Calculated properties

Task: estimate the r2SCANh result for Li$_{2}$Pd$_{3}$B in P4$_{3}$32, cubic.
Answer: ΔH$_{f}$ -0.5 eV/atom

Task: estimate the PBE+D3 result for perovskite YTiO$_{3}$ in Pnma, orthorhombic.
Answer: ΔH$_{f}$ -3.3 eV/atom

Q: What does r²SCAN give for hexagonal niobium disilicide?
A: The ΔH$_{f}$ is -0.5 eV/atom.
As measured, NbSi2 (P6222) has a formation enthalpy of -32.1 kcal/mol (298 K).

Q: What does GGA-PBEsol give for KY(TeO3)2 in Pnma?
A: The ΔH$_{f}$ is -1.9 eV/atom.

Q: What does OFR2 give for γ′-Fe4N in Pm-3m?
A: The ΔH$_{f}$ is 0.0 eV/atom.
When it is measured, the formation enthalpy is -10.868 kJ/mol (298 K).

Task: estimate the r2SCAN+rVV10 result for galaxite (manganese(II) aluminate).
Answer: ΔH$_{f}$ -3.0 eV/atom
As measured, it has a formation enthalpy of -501.4 kcal/mol (spinel, 298 K).

Q: What does GGA-PBEsol give for thorium oxide selenide (ThOSe) in P4/nmm, tetragonal?
A: The ΔH$_{f}$ is -3.0 eV/atom.

Task: estimate the BEEF-vdW, with its ensemble's spread result for GdIn3 in Pm-3m.
Answer: ΔH$_{f}$ -0.4 eV/atom

Task: estimate the GGA-PBE result for TlInP$_{2}$Se$_{6}$ in P$\bar{1}$, triclinic (remark: it relaxed far from the starting structure).
Answer: ΔH$_{f}$ -0.3 eV/atom

Task: estimate the r2SCAN+rVV10, corrected for spin-orbit coupling result for CsGdZnTe$_{3}$ in Cmcm, orthorhombic.
Answer: ΔH$_{f}$ -1.3 eV/atom

Task: estimate the BEEF-vdW result for alpha-tetraphosphorus trisulfide in Pnma, orthorhombic.
Answer: ΔH$_{f}$ -0.2 eV/atom
In experiments on it, the formation enthalpy is -53.5 kcal/mol (298 K).

Task: estimate the HSE06+D3 result for huntite-type yttrium aluminium borate.
Answer: ΔH$_{f}$ -3.0 eV/atom